DFT results

Ca2MgAu4Al3 in P-4m2, tetragonal; r²SCAN; interband ε2 (3 eV) 4.0; interband ε2 (5 eV) 5.4